First-principles data

[r²SCAN ΔSCF on r²SCAN+rVV10 geometries] bare Pd(111), surface Pd atom (bonded to 9 Pd, and to Cl of the adsorbate; 0.1 Å above the adsorbate-free surface's top heavy atom; one of 6 alike) beside the adsorbed product of the step TiCl4 → TiCl3* + Cl*, coverage 0.95 per nm² (remark: its lab check passed, but had no case like this; the product may have lower forms): EB(Pd 3d5/2) (EF = 0, calibrated to one experimental line) = 334.88 eV, binding energy offset of the palladium 3d5/2 photoemission peak from the substrate's own peak = -0.20 eV, ΔBE_initial(Pd 3d5/2) vs. substrate peak = -0.36 eV, final-state contribution to the Pd 3d5/2 core-level shift relative to the substrate peak = 0.16 eV